First-principles data

We ran hybrid DFT (HSE06) on Mg$_3$Cu$_2$Ag$_3$ [#189] (remark: doubtful: it includes the strain energy of another functional's geometry) and found that its formation enthalpy is -0.10 eV atom⁻¹.

We ran DFT (r2SCAN) on MnGa [#198] (at the lattice parameters of MnSi) (remark: without LO-TO splitting) and found that its ω$_{max}$(Γ) is 359 1/cm.